Simulation summary

one nitrogen atom introduced into the amorphous Ta₄N structure, average over simulation cells; r2SCAN meta-GGA (remark: not checked against measurements; exchange with the host's own atoms wasn't searched, and may be easier; a learned potential made the glass); ΔE_ZPE for the activation energy of permeation from N₂(g) -0.01 eV; zero-point correction to the activation energy of diffusion -0.03 eV